Calculated properties

[SevenNet-0 (machine-learned potential)] Pt7PdGeSi7 (No. 6), +1.5% uniaxial strain along [001], other dimensions held: E_strain = 2.418 meV atom⁻¹, uniaxial stress (tension positive) = 3.272 GPa
[SevenNet-0 (machine-learned potential)] MnFeSSe, sheet, +2.4% uniaxial strain in its plane, at right angles to a shortest lattice vector, other dimensions held: E_strain = 1.647 meV atom⁻¹, in-plane uniaxial stress (+ tensile, − compressive) = 0.693 N/m
[PET-OMat-S (machine-learned potential)] Au4In7Bi (No. 38), +1.6% biaxial strain in the (100) plane: E_strain = 2.221 meV atom⁻¹, mean in-plane stress σ∥ (positive = tensile) = 0.835 GPa
[PBEsol+D3(BJ)] Si2N2O (No. 36), +2% uniaxial strain along [001]: E_strain = 4.327 meV atom⁻¹, uniaxial stress (tension positive) = 5.933 GPa
[PET-MAD-S 1.6 (machine-learned potential)] rock-salt NaBr (Fm-3m), -0.75% biaxial strain in the (111) plane: E_strain = 0.374 meV atom⁻¹, mean in-plane stress σ∥ (positive = tensile) = -0.302 GPa
[EAM (force field)] NiAgCu4Al2 (No. 160), -0.8% uniaxial strain along [11-20]: E_strain = -1.879 meV atom⁻¹, uniaxial stress (tension positive) = 4.532 GPa
[DFT-r2SCAN] SiGe (Pmma), +3% biaxial strain in the (010) plane: E_strain = 22.36 meV atom⁻¹, mean in-plane stress σ∥ (positive = tensile) = 5.328 GPa
[CHGNet 0.3.0 (machine-learned potential)] NbWS4, nanosheet, +4% biaxial strain in its plane: E_strain = 31.39 meV atom⁻¹, avg. in-plane σ2D (tension > 0) = 3.931 N/m
[DFT-PBE] B2NP (No. 160), -1.5% biaxial strain in the (0001) plane: E_strain = 6.719 meV atom⁻¹, mean in-plane stress σ∥ (positive = tensile) = -8.104 GPa
[PET-OMat-S (machine-learned potential)] Cr2As (No. 129), -1% biaxial strain in the (001) plane: E_strain = 2.148 meV atom⁻¹, mean in-plane stress σ∥ (positive = tensile) = -2.741 GPa
[DFT-PBE] KScSn2O6 (Pmm2), -0.75% biaxial strain in the (010) plane: E_strain = 1.143 meV atom⁻¹, mean in-plane stress σ∥ (positive = tensile) = -1.481 GPa
[PET-OMat-S (machine-learned potential)] Co3Cu (No. 139), +1.6% biaxial strain in the (110) plane: E_strain = 5.803 meV atom⁻¹, mean in-plane stress σ∥ (positive = tensile) = 5.187 GPa
[PET-OMat-S (machine-learned potential)] cubic BaTiO3, +1% biaxial strain in the (001) plane: E_strain = 2.386 meV atom⁻¹, mean in-plane stress σ∥ (positive = tensile) = 2.862 GPa
[DFT-PBE] α-MgSO4, +5.4% shear strain between [010] and [100]: E_strain = 4.426 meV atom⁻¹, shear stress = 2.272 GPa
[PET-OMat-S (machine-learned potential)] GeSiN2O (No. 4), +1.5% biaxial strain in the (100) plane: E_strain = 4.191 meV atom⁻¹, mean in-plane stress σ∥ (positive = tensile) = 3.359 GPa
[r2SCAN+D3(BJ)] TaNbW2S8 (No. 1), -3% biaxial strain in the (100) plane: E_strain = 32.22 meV atom⁻¹, mean in-plane stress σ∥ (positive = tensile) = -9.372 GPa
[PET-OMAD-S (machine-learned potential)] HfTiSe4, nanosheet, +4% uniaxial strain along a shortest lattice vector, other dimensions held: E_strain = 10.67 meV atom⁻¹, in-plane uniaxial stress (+ tensile, − compressive) = 2.215 N/m
[DFT-PBEsol] Mg2TiGeO6 (No. 146), +1.2% biaxial strain in the (0001) plane: E_strain = 3.378 meV atom⁻¹, mean in-plane stress σ∥ (positive = tensile) = 4.816 GPa
[SevenNet-0+D3(BJ) (machine-learned potential)] HfPtS4 (No. 10), +0.75% biaxial strain in the (100) plane: E_strain = 0.816 meV atom⁻¹, mean in-plane stress σ∥ (positive = tensile) = 0.918 GPa
[PW91] Hf2ZrTiO8 (P-42m), -1.2% biaxial strain in the (001) plane: E_strain = 4.115 meV atom⁻¹, mean in-plane stress σ∥ (positive = tensile) = -5.110 GPa
[MEAM (force field)] ζ-Nb4C3, -1.5% uniaxial strain along [11-20] (remark: doubtful: the cells may differ in a second way, such as a distortion that only some of them made, so their differences needn't come from the stated change): E_strain = 2.429 meV atom⁻¹, uniaxial stress (tension positive) = -4.768 GPa
[DFT-PBEsol] K2Te3 (No. 62), +0.75% biaxial strain in the (001) plane: E_strain = 0.135 meV atom⁻¹, mean in-plane stress σ∥ (positive = tensile) = 0.218 GPa
[PET-OMat-S (machine-learned potential)] Hf3NbO8 (No. 115), -1% biaxial strain in the (001) plane: E_strain = 3.866 meV atom⁻¹, mean in-plane stress σ∥ (positive = tensile) = -5.620 GPa
[DFT (LDA)] ZnPbO2 (No. 99), -1% uniaxial strain along [100]: E_strain = 0.120 meV atom⁻¹, uniaxial stress (tension positive) = -0.129 GPa
[PET-OMat-S (machine-learned potential)] MnGaGe (P4/nmm), -0.5% biaxial strain in the (100) plane: E_strain = 0.357 meV atom⁻¹, mean in-plane stress σ∥ (positive = tensile) = -0.763 GPa
[GFN1-xTB (tight binding)] wurtzite GaN (No. 186), +2.4% biaxial strain in the (0001) plane: E_strain = 9.562 meV atom⁻¹, mean in-plane stress σ∥ (positive = tensile) = 4.709 GPa
[PET-MAD-S 1.6 (machine-learned potential)] CdZnW2O8 (No. 3), +1.6% biaxial strain in the (100) plane, other dimensions held: E_strain = 5.452 meV atom⁻¹, mean in-plane stress σ∥ (positive = tensile) = 4.443 GPa
[PET-OMat-S (machine-learned potential)] Ti3VO8 (No. 21), -1% uniaxial strain along [100]: E_strain = 0.571 meV atom⁻¹, uniaxial stress (tension positive) = -1.556 GPa
[r2SCAN+rVV10] half-Heusler YNiBi, -1.5% biaxial strain in the (001) plane: E_strain = 6.871 meV atom⁻¹, mean in-plane stress σ∥ (positive = tensile) = -3.425 GPa
[PBE+D3(BJ)] CuBr-IV (P4/nmm), +2.25% biaxial strain in the (001) plane, other dimensions held (remark: doubtful: a control may not isolate what it is meant to, or may not be quite as described): E_strain = 2.334 meV atom⁻¹, mean in-plane stress σ∥ (positive = tensile) = 1.573 GPa
[CHGNet 0.3.0 (machine-learned potential)] W2MoO9 (No. 164), +0.8% uniaxial strain along [0001]: E_strain = 0.399 meV atom⁻¹, uniaxial stress (tension positive) = 1.078 GPa
[DFT-PBE] BiGaO3 (No. 12), +0.8% uniaxial strain along [001]: E_strain = 0.367 meV atom⁻¹, uniaxial stress (tension positive) = 1.235 GPa